TASK run on ThNBr [P4/nmm] finished: computed band gap = 3.61 eV
DFT-r2SCAN run on CaRu3B2 [P6/mmm] finished: computed band gap = 0.00 eV
DFT-HSE06 run on CsPb2Cl9 [P6_3/mmc] finished: computed band gap = 2.25 eV
DFT-r2SCAN run on BeCN2 [Pmc2_1] finished: computed band gap = 1.83 eV